Simulation summary

Calculations on a (010)-oriented HfTiBi surface in Pnma (thickness t = 7.6 Å) with r2SCAN+SOC yield an electron work function of 3.68 eV.
Calculations on the (10-10) surface of BaAuO2 in R-3m (10.9 Å film) with DFT-PBEsol yield an electron work function of 4.57 eV.